Simulation summary

compound & symmetry & method & result \\
\hline
La(SO$_4$)Cl & P2$_1$/c, No. 14 & DFT-r2SCAN & avg. Bader vol. (La) 18.2 Å^3; avg. Bader vol. (S) 3.4 Å^3; avg. Bader vol. (Cl) 28.3 Å^3; avg. Bader vol. (O) 14.8 Å^3 \\
Mg2PdSi2 & P4/mbm & DFT-r2SCAN & unscreened plasma frequency 4.28 eV; Fermi velocity v$_F$ (rms) 6.12 ×10⁵ m/s; electrical resistivity times electron MFP 17.7 ×10⁻¹⁶ Ω m²; minimum plasma frequency 3.72 eV; Drude plasma energy (maximum over directions) 5.21 eV; best-axis ρλ 12.9 ×10⁻¹⁶ Ω m² \\
CaHf$_7$O$_{15}$ & P1, No. 1 & DFT-r2SCAN & atomization energy per atom with SOC 7.48 eV atom⁻¹ \\
Ca3Pd7Al2 & R-3m & DFT-r2SCAN & maximum ρλ over the transport axes 26.4 ×10⁻¹⁶ Ω m² \\
LaPd$_2$Ge$_3$ & I4/mmm, No. 139 & DFT-r2SCAN & unscreened plasma frequency 4.24 eV; Fermi velocity v$_F$ (rms) 5.44 ×10⁵ m/s; electrical resistivity times electron MFP 15.7 ×10⁻¹⁶ Ω m²; minimum plasma frequency 2.59 eV; Drude plasma energy (maximum over directions) 4.86 eV; best-axis ρλ 12.1 ×10⁻¹⁶ Ω m² \\
Ag$_2$HgGeTe$_4$ & I$\bar{4}$, No. 82 & DFT-HSE06 & calculated min. direct gap 0.55 eV; calculated band gap with SOC 0.28 eV; calculated minimum direct band gap with spin-orbit coupling 0.28 eV \\
Tl$_2$CaUSe$_4$ & P2/m, No. 10 & r2SCAN+rVV10 & magnetic moment on the uranium atom 2.00 μ_B \\
FeSeCl$_7$ & P1, No. 1 & r2SCAN+U+rVV10 & band-gap shift per unit pressure -70.0 meV/GPa; calculated derivative of the band gap with respect to ln V 0.89 eV; calculated volume deformation potential of the minimum direct band gap 0.82 eV; d ln μ/d ln V of the magnetic moment μ 0.03; B 12.7 GPa \\
Mg$_2$Pd$_5$Sn & Pbam, No. 55 & DFT-r2SCAN & Pd 4d partial density of states at the Fermi level per eV per Pd atom 0.12; Sn 5s partial density of states at the Fermi level per eV per Sn atom 0.070; Sn 5p partial density of states at the Fermi level per eV per Sn atom 0.34 \\
La$_3$Mg$_4$In$_4$ & Immm, No. 71 & DFT-r2SCAN & C11 103 GPa; C12 39.3 GPa; C13 21.7 GPa; C22 75.9 GPa; C23 23.1 GPa; C33 111 GPa \\
Sc6Co5 & Immm & DFT-r2SCAN & Sc 3d partial density of states at the Fermi level per eV per Sc atom 0.33; Co 3d partial density of states at the Fermi level per eV per Co atom 0.16 \\
MgCd$_2$Se$_3$ & Imm2, No. 44 & r2SCAN+rVV10 shifted to the HSE06 gap & calculated absorption onset energy minus bandgap 0.05 eV; photon energy hν at the 10 per micron onset of direct absorption 3.39 eV; absorption coefficient at 589 nm from direct transitions 0.00 per μm; theoretical maximum power conversion efficiency of a 0.5 μm thick solar cell from direct absorption 17.7 % \\